bare (111)-oriented copper surface, ordered monolayer of the thiol C12H26S (R-SH → RS* + ½ H2, R = dodecyl)
functional: optB88-vdW on rev-vdW-DF2 geometries
remark: this kind of calculation missed its lab check; without the metal adatoms that real thiolates bind
coverage Γ of lowest E per molecule (tested at 3.64, 4.55 and 5.21): 3.64 molecules/nm²